Simulation summary

According to DFT-r2SCAN, an In atom (bonded to 6 O; 3.68 Å from the defect) at interstitial H (charge -1; as a hydroxyl; nearest metals Zn at 2.4 Å, Zn at 2.5 Å, Ga at 2.5 Å, Ga at 2.5 Å and In at 2.8 Å) in amorphous InGaZnO4 (remark: not checked against measurements; a learned potential made the glass; metals trap two of the electrons, and in HSE06 such forms are almost never as stable as charge +1; without the cell's charged background, about 0.2 eV higher per unit of positive charge; with the core hole its sign may differ) has an initial-state contribution to the In 1s binding energy shift from the average over In atoms in the defect-free film of 0.16 eV and an initial-state chemical shift of the In 1s XPS binding energy from the same atom's defect-free value of -0.03 eV.
According to DFT-r2SCAN, an In atom (bonded to 6 O; 3.78 Å from the defect) at an O vacancy holding two H (charge +2; as one H on metal and a hydroxyl; the missing O was bonded to 4 In; nearest metals In at 2.0 Å, In at 2.1 Å, In at 2.7 Å, In at 2.8 Å and In at 3.8 Å) in amorphous In2O3 (remark: not checked against measurements; a learned potential made the glass; without the cell's charged background, about 0.2 eV higher per unit of positive charge; with the core hole its sign may differ) has an initial-state contribution to the In 1s binding energy shift from the average over In atoms in the defect-free film of -0.24 eV and an initial-state chemical shift of the In 1s XPS binding energy from the same atom's defect-free value of 0.10 eV.